- tetragonal Ti3Fe2Al(101) surface (P4/mmm), slab thickness = 11.1 Å: DFT-PBEsol surface energy per unit area 2.48 J/m^2
- Ca2AuGe2 (C2/m): DFT-PBEsol density of states within about 0.4 eV of the Fermi energy 0.306 states/eV per atom
- Zr3C (R-3m), (11-20) surface, 8.1 Å film: DFT (r2SCAN) vacuum work function 3.11 eV
- monoclinic Y2PtZn5 (P21/m), neutral zinc-on-platinum antisite defect, cell size N_atoms = 32: DFT (r2SCAN) density of states within about 0.4 eV of the Fermi energy 0.474 states/eV per atom
- TiV2N (P4/nmm), (100) surface, 9.0 Å film: DFT-PBEsol surface energy per unit area 2.95 J/m^2
- tetragonal Ti2IrSi2(100) surface (P4/mbm), slab thickness = 12.2 Å: hybrid DFT (HSE06) vacuum work function 4.23 eV
- monoclinic ZrVS4(010) surface (Pc), slab thickness = 6.0 Å: r2SCAN+SOC net magnetization 0.17 μB/atom
- orthorhombic Au3In2Sb (Cmcm): DFT (r2SCAN) ΔEf -0.20 eV/atom